First-principles data

HfO2 (monoclinic, (001) orientation) on SiO2 (amorphous), O atom (bonded to 4 Hf at 2.11 to 2.36 Å; 2.3 Å from the defect's centre; 5.2 Å into the monoclinic HfO2 from the interface) at an O vacancy (charge +1; spin moment 1 μB; 5.9 Å into the monoclinic HfO2 from the interface) in a stack | hybrid DFT (HSE06) (remark: one small model of the interface) | intrinsic-atomic-orbital (IAO) charge of O (ground state): -0.78 e
bare, distorted (100) surface of cubic TaN, Si atom (in C3H9Si; bonded to 3 C, and to N of the surface) of reacted SiMe3(OMe) (split into C3H9Si (on N) and CH3O (on Ta)), at a coverage of 0.65/nm² | PBEsol ΔSCF on r2SCAN+rVV10 geometries (remark: not checked against measurements; the thin slab distorts; the surface is metastable, as it has a lower form; the slab is probably too thin, so it may be 0.4 eV off; other products may be lower) | core-level Si 2p3/2 binding-energy shift (relative to Si bonded to O and 3 C in gaseous SiMe3(OMe), after adding the adsorbate-free surface's work function): -1.58 eV
HCOO adsorbed on the (321) face of molybdenum already covered with 2.4 cyclopentadienyl ligands per square nanometer, simulation cell of 1.67 nm² in the surface plane | rev-vdW-DF2 (remark: the layer has a lower arrangement that the search missed) | shortest bond from adsorbate O to surface Mo: 2.15 Å | shortest bond from adsorbate C to surface Mo: 2.27 Å | longest O-C bond length within the adsorbate: 1.39 Å | C-H bond length within the adsorbate: 1.10 Å
S solute at the Σ5(310)[001] STGB in fcc Au, solute on the Au site 0.2 Å away from the interface plane, boundary area of 0.54 nm² per solute atom | DFT (r2SCAN) (remark: this method missed its lab check) | segregation energy from a substitutional site in bulk Au (negative if bound): -0.64 eV
non-crystalline Ga-Zn oxide of metal composition Ga:Zn = 1:2, O atom (bonded to 1 Ga and 3 Zn; 3.15 Å from the defect) (the higher in coupling of 2 such) at an O vacancy (charge 0; the missing O was bonded to 1 Ga and 3 Zn; nearest metals Zn at 1.4 Å, Zn at 1.8 Å, Zn at 1.8 Å, Ga at 3.2 Å and Zn at 3.2 Å) | HSE06 on r2SCAN geometries (remark: such values missed their lab check; a learned potential made the glass; includes a lasting rearrangement of the glass) | quadrupole coupling C_Q of ¹⁷O: -2.58 MHz
reaction Ru(Me-amd)2(CO)2* → Ru(Me-amd)2(CO)* + CO* on Ru(10-15) precovered with 11.8 H per nm², 1.69 nm² cell, Me-amd: N,N'-dimethylacetamidinate | r2SCAN+rVV10//rev-vdW-DF2 (remark: the same calculation in rev-vdW-DF2 missed its lab check on clean surfaces' barriers; an adsorbed state may be short-lived; DFT didn't follow the whole path) | activation barrier from the adsorbed reactant: 0.55 eV
selenium-doped germanium (Fd-3m) with a substitutional dopant concentration of 3.4×10²⁰ cm⁻³ (0.781 at.%), periodic dopants in the neutral charge state, undoped r2SCAN lattice vectors, spin-orbit effects omitted, bottom of the conduction band taken at L | DFT (r2SCAN) (remark: not checked against measurements; the band edge that is followed isn't the host's outermost in this method; its carriers are neither clearly free nor bound) | calculated change in the band gap on doping (between the host-like band edges): -0.025 eV
unfunctionalized (10-10) face of ZnO in the wurtzite structure, C atom (in C9H17N2Zr; bonded to H, 2 C and Zr; one of 5 alike) of the adsorbed product of the step ZrCp(NMe2)3 → Zr(C5H5)(NMe2)2* + NMe2*, at a coverage of 0.75/nm² | PBEsol ΔSCF on r2SCAN+rVV10 geometries (remark: its lab check passed, but had no case like this; the product may have lower forms) | core-level C 1s binding energy (from the vacuum level of the adsorbate-free surface, calibrated to one measured line): 290.42 eV
product complex (PC) for the ligand exchange WOF4(g) + SiCl(CH3)3(g) → WOClF3(g) + SiF(CH3)3(g), singlet state | PW6B95-D3(BJ)//ωB97X-D3(BJ) (remark: not checked against measurements) | enthalpy at 298 K relative to the separated reactants: -75.5 kJ/mol
(-111) face of monoclinic-phase HfO2 hydroxylated to 2.3 terminal and 2.3 bridging OH nm⁻² with 2.3 coadsorbed H2O nm⁻², surface O atom (bonded to H and Hf, and to Hf of the adsorbate; accepting an H bond from O; level with the adsorbate-free surface's top heavy atom) beside intact adsorbed HfCl4, at a coverage of 0.76/nm² | PBEsol ΔSCF on r2SCAN+rVV10 geometries (remark: its lab check passed, but had no case like this; a bond of the surface opens) | core-level O 1s binding energy (from the vacuum level of the adsorbate-free surface, calibrated to one measured line): 536.82 eV | core-level O 1s binding-energy shift (relative to the substrate's own line): 1.93 eV
amorphous multicomponent oxide with In, Ga and Zn cations in a mole ratio of 3:1:1, Zn atom (neighbours O at 1.93, 2.06, 2.07 and 2.08 Å; nearest metal In at 3.06 Å; 3.12 Å from the defect) at an O vacancy holding one H (charge 0; as H on metal; the missing O was bonded to 2 In and 2 Zn; nearest metals Zn at 1.9 Å, In at 2.3 Å, In at 2.3 Å, Zn at 2.5 Å and Zn at 3.1 Å) | LAK on r2SCAN geometries (remark: a learned potential made the glass; it may ionize in a larger cell; this form is never the stable one in HSE06) | net s spin on the atom (in its PAW sphere): 0.017 electrons | net p spin on the atom (in its PAW sphere): 0.012 electrons | net d spin on the atom (in its PAW sphere): 0.008 electrons
amorphous In2O3, O atom (bonded to 3 In; 3.37 Å from the defect) at an O vacancy holding one H (charge +1; as H on metal; the missing O was bonded to 4 In; nearest metals In at 2.0 Å, In at 2.4 Å, In at 2.5 Å, In at 2.6 Å and In at 3.4 Å) | DFT (r2SCAN) (remark: such values missed their lab check; a learned potential made the glass) | quadrupole coupling C_Q of ¹⁷O: 4.04 MHz | field-gradient asymmetry η: 0.34
hydroxylated (-111) face of monoclinic-phase ZrO2 with bridge-bonded OH at an areal density of 4.5 nm⁻², band of the O-H stretch of weakly hydrogen-bonded OH bonded to Zr (one mode per cell) at the reacting site after the step O-HfCl3* + H2O → O-HfCl2(OH)* + HCl (earlier: HfCl4 binds at O-H and loses Cl as HCl), lateral cell size 1.3 nm² | DFT (PBEsol) (remark: such values missed their lab check in r2SCAN+rVV10; the product may have lower forms) | harmonic wavenumber: 3626 cm-1
6-atom silver nucleus on the clean RuO2(110) surface, unreacted with the surface | r2SCAN+rVV10 (remark: this method missed its lab check; the slab's magnetism may be an artefact) | energy of the heaped or upright form less the flat-lying form: 0.38 eV
amorphous In-Ga-Zn oxide (In:Ga:Zn = 2:1:3), In atom (bonded to 5 O at 2.09 to 2.22 Å), defect-free, quenched sample 3 | HSE06 on r2SCAN geometries (remark: such values missed their lab check, which had only other elements; a learned potential made the glass) | quadrupole coupling C_Q of ¹¹⁵In: 72 MHz
a 6-layer stack of WSe2 in AbA BcB AbA BcB CaC BcB stacking, sites lettered from the bottom, anions in capitals | optB86b-vdW (remark: not checked against measurements) | calculated band gap: 1.1 eV